Compound  Symmetry  Method  Remark  Result  experiment
Ba3(AsO4)2  R-3m  r2SCAN  -  magnetic moment per atom 0.00 μB/atom  -
AgAlS₂ (101) covered by Cu (111)  -  r2SCAN+rVV10  this method failed a lab check: work of separation  separation work 1.49 J/m^2  -
Ti₃AlC₂ (0001) covered by Cr₂AlC (0001)  -  r2SCAN+rVV10  -  separation work 5.08 J/m^2; shortest interatomic distance across the interface 2.46 Å; work function of Cr₂AlC minus that of Ti₃AlC₂ 0.0454 eV  -
junction between GaN and AlGaN (62.5% Al) (substrate: GaN(101̄0))  -  HSE06 with spin–orbit coupling  -  conduction band offset ΔE_c (positive if lower in GaN) 0.624 eV; theoretical band gap E_g of GaN 3.22 eV; theoretical band gap E_g of Al₀.₆₂₅Ga₀.₃₇₅N 4.29 eV  -
SrZn2O3  Immm  DD-r2SCANH with spin-orbit coupling  -  theoretical VBM–CBM gap 4.00 eV  -
Fm-3m ThO2(110) on Fm-3m CaF2(110), fit 2  -  r2SCAN+rVV10  -  separation work 2.19 J/m^2; shortest interatomic distance across the interface 2.38 Å; interface dipole -0.327 eV  -
B₆P (101̄1) covered by Os (0001)  -  r2SCAN+rVV10  -  shortest interatomic distance across the interface 2.24 Å; interface dipole -0.414 eV  -
α-ThSi2-type lanthanum disilicide  -  the RPA on formation and cohesion (on r2SCAN's orbitals)  -  E_f (RPA) -0.61 eV atom⁻¹  formation enthalpy = -44.4 kcal/mol (298 K)